First-principles data

[HSE06] SnY₂N [P6₃/mmc], (101̄0) surface plane, film thickness 15.1 Å: calculated energy band gap = 0.00 eV
[GAM] PrSF [P4/nmm], (100) surface plane, film thickness 3.9 Å: largest local magnetic moment (spin contribution) = 2.064 Bohr magnetons
[MACE-MPA-0 (machine-learned potential)] Cd₂FeMn₇Ta₂ [Pm]: transverse sound velocity vt of the polycrystalline aggregate = 2.479 km s⁻¹, elastic-constant Debye temperature TD = 348.0 K
[PBEsol] CePd2Si2 [I4/mmm] (remark: doubtful): density of states within about 0.2 eV of the Fermi energy = 1.248 states/eV per atom
[r2SCAN+D3(BJ)] Ta₄SeS₁₁ [Pm] (remark: doubtful: the gap is so narrow that the bands may be crossed or inverted): calculated energy band gap = 0.13 eV
[LDA] BiTiSe₂ [P6̄m2], neutral Ti-on-Bi antisite, relative to the pure elements, supercell of 36 atoms (remark: doubtful: it includes the strain energy of another functional's geometry): ΔEf = 0.07 eV
[SevenNet-0 (machine-learned potential)] PtIrBaS₆ [P312]: mean atomic volume = 24.8 Å³/atom
[HSE06] Zn₄Cu₃La₂Mg [P4̄m2], neutral Zn vacancy (site 2 of 3), supercell of 40 atoms: density of states within about 0.4 eV of the Fermi energy = 0.602 states/eV per atom
[HSE06] LaMnSbO6 [P312], (11-20) surface, 10.2 Å film: largest local magnetic moment (spin contribution) = 2.748 Bohr magnetons
[HISS] CuPt₂Mo [P4/mmm], (110) surface plane, film thickness 7.8 Å: calculated energy band gap = 0.00 eV
[PBEsol] AuNaC₂ [P4/mmm]: c44 = 2.62 GPa, Poisson's ratio from the Hill-averaged bulk and shear moduli = 0.288
[optB88-vdW] LaRbSe₂ [R3̄m], (112̄0) surface plane, film thickness 4.4 Å: CBM depth below vacuum = 2.02 eV
[r2SCAN] IrMoZrHf [F4̄3m], neutral Mo-on-Hf antisite, supercell of 32 atoms: density of states within about 0.4 eV of the Fermi energy = 0.676 states/eV per atom
[vdW-DF-cx] Ti6Rh7Al16 [Fm-3m], Au substituting for Rh (site 1 of 2), 1 in 7: density of states within about 0.4 eV of the Fermi energy = 0.444 states/eV per atom
[PBEsol] MnCr₅Ta₆ [Immm] (remark: without LO-TO splitting): highest optical phonon frequency at Γ = 292 cm⁻¹
[r2SCAN] NiMgSi [Pnma], (110) surface plane, film thickness 10.1 Å: E_surf = 1.78 J/m^2
[r2SCAN+rVV10] MnFeB2 [Amm2], (010) surface, 8.7 Å film: density of states within about 0.2 eV of the Fermi energy = 0.419 states/eV per atom, spin polarization near EF = -21.53 %, largest local magnetic moment (spin contribution) = 3.345 Bohr magnetons
[PET-MAD-S 1.6 (machine-learned potential)] SnGe7Se8 [Pm], neutral Ge vacancy (site 1 of 7), 32-atom cell, from the pure elements (remark: doubtful: it includes the strain energy of another functional's geometry): ΔEf = 1.24 eV
[N12] HgCdTl₄Se₄ [P2/m]: mean atomic volume = 31.8 Å³/atom
[BEEF-vdW] Pb₂FeLiO₆, slab cut parallel to the (010) plane, ca. 8 Å thick, in the ordered crystal's own setting, outermost Pb sites occupied by Hf: total magnetic moment per atom = 0.25 μB/atom
[r2SCAN] monoclinic NbAlO₄, Mn substitutional on Nb, site fraction 1/6: total spin moment per cell = 2 Bohr magnetons, largest local magnetic moment (spin contribution) = 1.881 Bohr magnetons
[EV93] chalcopyrite InAgS₂ [I4̄2d], Zr substitutional on In, 25% Zr-doped: total spin moment per cell = 0.959 Bohr magnetons, largest local magnetic moment (spin contribution) = 0.472 Bohr magnetons
[r2SCAN] MoV [Fd3̄m], neutral vanadium vacancy, supercell of 32 atoms: density of states within about 0.4 eV of the Fermi energy = 0.896 states/eV per atom
[PBEsol+D3(BJ)] Al₂BaS₂Se₂ [Cccm], neutral interstitial Li, relative to the pure elements, supercell of 42 atoms (remark: doubtful: it includes the strain energy of another functional's geometry): ΔEf = 0.53 eV
[HSE06] ScPdSi, (11-20) film, about 11 Å thick (on the ordered crystal's own axes), with Au for the outermost Pd: electron work function = 4.52 eV
[r2SCAN] KLuO2 [R-3m], neutral Lu-on-K antisite, 28-atom cell: average outward displacement of the defect's nearest neighbors = -0.111 Å, maximum change in position of a host atom = 0.113 Å
[LDA] AgHS [Ama2], (110) surface plane, film thickness 4.3 Å: CBM depth below vacuum = 2.61 eV
[r2SCAN] GaInPSb [P4̄m2], Ge substitutional on Sb (next to 4 Ga), site fraction 1/8: substitution energy = 0.59 eV
[PBEsol] AlRu₂BiO₆ [R3], In substitutional on Al, site fraction 1/4: density of states within about 0.4 eV of the Fermi energy = 0.570 states/eV per atom, spin polarization near EF = -35.96 %, total spin moment per cell = 7.492 Bohr magnetons, largest local magnetic moment (spin contribution) = 0.607 Bohr magnetons
[PBEsol+DMFT] NiRu₂PtGe₄ [Pm]: long-time d-shell moment in the paramagnet (maximum over sites) = 0.092 Bohr magnetons, instantaneous d-shell moment (maximum over sites) = 1.463 Bohr magnetons
[PET-OMat-S (machine-learned potential)] Cu₂Ru₃TaTi₄ [Cm], neutral Cu-on-Ru antisite (site 1 of 3), relative to the pure elements, supercell of 30 atoms: ΔEf = 1.05 eV
[MGGAC] ZnBaSeS [P2/m]: harmonic mean of the directional hole effective masses = 0.841 mₑ